First-principles data

Co(0001) in contact with rhombohedral trifluoride-structured AlF₃(101̄0) | r2SCAN+rVV10 (remark: this method failed a lab check: a work of adhesion's change between two substrates) | interface separation energy: 0.26 J/m2 | work of adhesion (capped at twice the metal surface energy): 0.26 J/m2 | contact angle (CA): 154 deg
monoclinic Al₂O₃(100) with a SnF₄(001) overlayer | r2SCAN+rVV10 | work of separation per unit area: 0.27 J/m2 | shortest film–substrate distance: 2.20 angstrom | dipole potential step across the interface: -0.07 eV